Calculated properties

Compound  Functional  Remark  Energy of mixing from CdCO3 and MgCO3 in the R-3c structure [meV/atom]
cadmium dolomite (Mg0.5Cd0.5CO3)  PBE+D3(BJ)  doubtful: it includes the strain energy of another functional's geometry  -2.083